Computed values

* a shorted capacitor of polar (Pca21) Hf0.5Zr0.5O2 (001) between W(110) electrodes, 8 cation planes thick, ordered alloy, bcc W strained to fit the film, abrupt single-domain model, polarization counted from cubic fluorite, with 1/6 O removed for each outermost cation at its top interface, polarized toward the top interface, at the interface that the polarization points away from: r2SCAN+rVV10 (remark: not checked against measurements) interfacial Hf–W contact density (Hf in the film, W in the electrode) 15.1 per nm², d_min(Hf_film–W_electrode) 2.95 Å, mean contact distance between the film's hafnium and the electrode's tungsten atoms 3.52 Å